DFT results

| compound | symmetry | functional | shear modulus G [GPa] | E [GPa] |
|---|---|---|---|---|
| TlBH₄ | F4̄3m | r2SCAN+rVV10 | 8 | 22 |
| Na₂GeSe₃ | Cmc2₁ | r2SCAN+rVV10 | 7 | 20 |
| BiAl₃Ti₄ | P4/nmm | r2SCAN+rVV10 | 39 | 98 |
| VCu₃Te₄ | P3m1 | r2SCAN+rVV10 | 11 | 31 |
| BeLi₄O₃ | P1̄ | r2SCAN meta-GGA | 65 | 156 |
| Pt₅Mn₄ | I4/mmm | DFT-LDA | 114 | 291 |
| CuCo₃Ge₄ | R3 | r2SCAN meta-GGA | 55 | 146 |
| NbHf₂LaN₄ | P2₁/m | r2SCAN meta-GGA | 136 | 339 |
| Ni8Al2Si | Cmmm | r2SCAN meta-GGA | 103 | 267 |
| Ta₇Se₄S₉ | R3 | r2SCAN+rVV10 | 52 | 127 |
| Pd₃Ni₂Te₅Se₅ | Cm | r2SCAN+rVV10 | 27 | 71 |
| In₂GeTe | P4̄m2 | r2SCAN+rVV10 | 21 | 55 |
| SbAs | P2₁3 | r2SCAN+rVV10 | 9 | 25 |
| Nd₃AsSe₃ | P2₁3 | r2SCAN+rVV10 | 45 | 112 |
| W₂Zr₃N₆ | R3̄m | r2SCAN meta-GGA | 42 | 113 |
| In₂Ag₃Mn | Pm | DFT (PBEsol) | 34 | 91 |
| MoS | P6₃/m | r2SCAN+D4 | 22 | 55 |
| Zr₆C₅N | C2/m | r2SCAN meta-GGA | 183 | 436 |
| LaTeCl | Pnma | r2SCAN+rVV10 | 31 | 80 |
| Co4Si3P | R3 | r2SCAN meta-GGA | 107 | 278 |
| Fe₂CaP₂ | I4/mmm | DFT (PBEsol) | 96 | 225 |
| Ga₁₅Ir₁₆Os₁₆Ti₁₆Ge | I4̄3m | r2SCAN meta-GGA | 123 | 318 |
| MoNbN₃ | Cmcm | DFT (PBEsol) | 133 | 347 |
| Ga₂Sc₄ZnGeS₁₂ | P2₁ | r2SCAN meta-GGA | 20 | 52 |
| Zn₂InO₅B | Pbam | r2SCAN meta-GGA | 60 | 161 |
| Tl2Si2O7 | C2/m | r2SCAN+rVV10 | 45 | 123 |
| hexagonal La₂O₃ | - | r2SCAN meta-GGA | 43 | 115 |
| W₃NiCs₂O₁₂ | R32 | r2SCAN meta-GGA | 67 | 169 |
| CoTiSi | Pnma | r2SCAN meta-GGA | 106 | 267 |
| Mn2Pd5In | Pbam | r2SCAN meta-GGA | 57 | 152 |
| Nb₂S₃ | P3̄1m | r2SCAN meta-GGA | 35 | 87 |
| low-temperature GaLiSi₂O₆ clinopyroxene | - | r2SCAN meta-GGA | 72 | 176 |